{"formula": "Sr3Ti2HfO9", "sg": "P4/mmm", "case": "+1.5% biaxial strain in the (001) plane", "xc": "GGA-PBE", "lattice constant a [Å]": 4.086, "lattice constant c [Å]": 11.89, "density [g/cm³]": 5.700, "mean distance to the nearest neighbour [Å]": 2.154, "shortest distance from O to its first shell of neighbours [Å]": 1.919, "longest distance from O to its first shell of neighbours [Å]": 2.085}
{"formula": "orthorhombic AlAs₂In₂Sb", "sg": "Imm2", "case": "[001] axis strained uniaxially by -1%", "xc": "GGA-PBEsol", "lattice constant a [Å]": 4.320, "lattice constant b [Å]": 4.348, "lattice constant c [Å]": 18.11, "density [g/cm³]": 5.157, "mean distance to the nearest neighbour [Å]": 2.598, "shortest distance from Sb to its first shell of neighbours [Å]": 2.648}
{"formula": "tetragonal Al₂CoMn", "sg": "P4/mmm", "case": "(110) biaxial strain, ε = +2.4%", "xc": "GGA-PBEsol", "lattice constant a [Å]": 4.079, "lattice constant c [Å]": 2.903, "density [g/cm³]": 5.776, "mean distance to the nearest neighbour [Å]": 2.503, "shortest distance from Al to its first shell of neighbours [Å]": 2.503, "longest distance from Al to its first shell of neighbours [Å]": 2.503}
{"formula": "Sr3ZrHfTiO9", "sg": "Amm2", "case": "+0.75% biaxial strain in the (100) plane", "xc": "r²SCAN", "lattice constant a [Å]": 4.047, "lattice constant b [Å]": 5.776, "lattice constant c [Å]": 17.38, "density [g/cm³]": 5.923, "mean distance to the nearest neighbour [Å]": 2.138, "shortest distance from Ti to its first shell of neighbours [Å]": 1.948}
{"formula": "trigonal Al₂Ga₃InSb₆", "sg": "P31m", "case": "(0001) biaxial strain, ε = +2.4%", "xc": "GGA-PBEsol", "lattice constant a [Å]": 7.746, "lattice constant c [Å]": 7.128, "density [g/cm³]": 4.969, "mean distance to the nearest neighbour [Å]": 2.692, "shortest distance from Sb to its first shell of neighbours [Å]": 2.670, "longest distance from Sb to its first shell of neighbours [Å]": 2.835}
{"formula": "monoclinic MoO₆W", "sg": "Pm", "case": "(001) biaxial strain, ε = +1.5%", "xc": "rVV10", "lattice constant a [Å]": 3.934, "lattice constant b [Å]": 3.802, "lattice constant c [Å]": 7.145, "density [g/cm³]": 6.014, "mean distance to the nearest neighbour [Å]": 1.794, "shortest distance from O to its first shell of neighbours [Å]": 1.687}
{"formula": "trigonal MoN₂Zr", "sg": "P3̄m1", "case": "(112̄0) biaxial strain, ε = +0.5%", "xc": "GGA-PBE", "lattice constant a [Å]": 2.977, "lattice constant c [Å]": 5.873, "density [g/cm³]": 7.960, "mean distance to the nearest neighbour [Å]": 2.231, "shortest distance from Mo to its first shell of neighbours [Å]": 2.205, "longest distance from Mo to its first shell of neighbours [Å]": 2.207}
{"formula": "trigonal SSe₂Zn₃", "sg": "P3m1", "xc": "GGA-PBE", "lattice constant a [Å]": 3.988, "lattice constant c [Å]": 9.775, "density [g/cm³]": 4.763, "mean distance to the nearest neighbour [Å]": 2.418}